Simulation summary

Compound & Space group & System & Theory & Remark & Result \\
\hline
an intermediate of the gas-phase ligand exchange B(CH3)3 + AlH3 → BH(CH3)2 + AlH2(CH3) & - & singlet, with both the old and the new bonds & r²SCAN-D4//ωB97X-D3(BJ) & not checked against measurements & enthalpy at 298 K with respect to the infinitely separated reactants -82.3 kJ/mol \\
cubic Ta & Im$\bar{3}$m & unsupported nanowire of diameter 1.24 nm with its axis along [111], made, 19 atoms per repeat, 300 K, current along the wire & RPBE on rescaled r²SCAN geometries & not checked against measurements; functionals differ widely on its moments & G$_{ball}$ 13.8 G₀; ballistic Landauer conductance per cross-sectional area G/A 0.876 ×10¹⁵ S/m²; ballistic conductance per unit area relative to bulk 0.518; electrical conductivity normalized to the bulk value for the same constant relaxation time 0.282 \\
pair of neutral Ba and Pb atoms in vacuum & - & lowest electronic state found, relative to the separate atoms & scalar-relativistic CCSD(T) & not checked against measurements & interatomic potential at 0.45 Å 6720.1 eV; interatomic potential at 0.5 Å 4895.1 eV; interatomic potential at 0.6 Å 2725.7 eV; interatomic potential at 0.8 Å 981.1 eV; interatomic potential at 0.9 Å 619.3 eV; interatomic potential at 1 Å 395.8 eV \\
cubic BeRh & Pm$\bar{3}$m & - & LAK & not checked against measurements & G/A (ballistic) across (001) 1.31 ×10¹⁵ S/m²; G/A (ballistic) across (110) 1.33 ×10¹⁵ S/m²; G/A (ballistic) across (111) 1.35 ×10¹⁵ S/m²; mean ballistic G/A, averaged over all planes 1.33 ×10¹⁵ S/m² \\
pristine (0001) facet of α-phase Al$_{2}$O$_{3}$ & - & C atom (bonded to 4 F) of intact adsorbed CF4, coverage 0.73 per nm² & r²SCAN ΔSCF on r²SCAN+rVV10 geometries & not checked against measurements & C 1s initial-state shift vs. C bound to 4 F in CF$_{4}$(g) 1.08 eV \\
cubic AlNi & Pm$\bar{3}$m & Ti_Al–C_Ni pair with C off-center, CsCl type structure, 108-site supercell & RPBE on rescaled r²SCAN geometries & not checked against measurements; the lone C has another site of nearly the same energy; may include binding to the vacancy beside C & E$_{bind}$ for the most energetically favourable geometry found (positive if bound) 0.832 eV \\
aqueous [Ni(C2O4)2(H2O)2]²⁻ & - & octahedral, triplet, ligand bound by 4 carboxyl O; ligand, in any protonation state: oxalate & ωB97M-V/SMD//B3LYP-D4 with no outer waters & - & HOMO level -9.165 eV; lowest unoccupied MO energy (orbital may be spatially diffuse) 0.785 eV; Gibbs energy of solvation in a continuum solvent -903.8 kJ/mol; molecular dipole moment referenced to the center of mass 20.96 D \\
trigonal In$_{3}$Ni$_{2}$ & P$\bar{3}$m1 & r2SCAN structure & r²SCAN + Boltzmann transport with a constant mean free path & not checked against measurements & transverse orbital magnetoresistance Δρ/ρ at Bλ = 100 T nm (averaged over three axes) 0.95 %; transverse orbital magnetoresistance Δρ/ρ at Bλ = 1000 T nm (averaged over three axes) 30 %; orbital Δρ$_{∥}$/ρ$_{0}$ averaged over three axes at Bℓ = 100 T·nm 0.45 %; orbital Δρ$_{∥}$/ρ$_{0}$ averaged over three axes at Bℓ = 1000 T·nm 8.5 % \\
the reaction HBr* → Br* + H* on Si-terminated C54-TiSi2(111) precovered with 18.4 Si per nm² & - & 1.36 nm² cell & rev-vdW-DF2 & this method missed its lab check on clean surfaces' barriers; the surface itself rearranges; the layer rearranges into a lower form than its reference; an adsorbed state may be short-lived; the layer is metastable; a lower path, on which other bonds change too, may exist & activation barrier relative to the adsorbed reactant 0.38 eV; reverse activation barrier from the separately adsorbed products 2.27 eV \\
cubic TiN & Fm$\bar{3}$m & Zn$_\text{N}$ & DFT-r2SCAN & not checked against measurements & solution energy of Zn relative to bulk Zn and N$_{2}$ 7.42 eV \\
unsupported 8-cation-layer Hf$_{0.5}$Zr$_{0.5}$O$_{2}$ (101) slab cleaved from the monoclinic P21/c phase & - & Hf and Zr in alternate planes, bare & r²SCAN on r²SCAN+rVV10 geometries & not checked against measurements & surface formation energy (mean of both faces) 1.77 J m-2; energy with respect to the bulk monoclinic (P21/c) phase 567.3 meV per cation; absolute electrostatic potential energy difference between the vacuum regions on either side of the slab 0.01 eV \\
cubic BN & - & H$_\text{i}$-C$_\text{N}$ pair, in its lowest form at each charge & DFT-HSE06 & the pair may not be bound; not checked against measurements & Ω$_{rel}$ for q = -2 with E$_{F}$ at the valence-band maximum 7.2 Å3; charge-state -2 relaxation volume, Fermi level pinned to the conduction band edge 6.1 Å3; min. slope of formation energy vs. (001) biaxial tensile strain across orientational variants of the defect, q = -2, E$_{F}$ = VBM -288 meV/%; biaxial strain coefficient of the defect formation energy ((001) plane, tensile positive), highest value over all orientations, charge state -2, Fermi energy at the valence-band edge -269 meV/%; strain sensitivity of the defect formation energy under [110] uniaxial tensile stress, signed minimum over orientations (q = -2, Fermi level at VBM) -166 meV/%; maximum strain derivative of the defect formation energy over orientations, uniaxial tension along [110], charge state -2, Fermi level at the VBM -125 meV/% \\